dried amorphous SiO2 substrate with exposed, strained silicon sites and 1.4 × 10¹⁴ free OH groups per cm², surface O atom (bonded to Si, and to Si of the adsorbate; level with the adsorbate-free surface's top heavy atom) beside reacted SiHCl3 (split into Cl3Si (on O) and H (on Si)), 0.69 nm⁻² coverage by PBEsol ΔSCF on r2SCAN+rVV10 geometries (remark: its lab check passed, but had no case like this; one small patch, and a learned potential made the glass; the surface is metastable, as it has a lower form; other products may be lower) -> O 1s core-level binding energy (CLBE, from the surface's pre-adsorption vacuum level, aligned to one measured peak) 538.09 eV, O 1s CLS relative to the substrate component -0.09 eV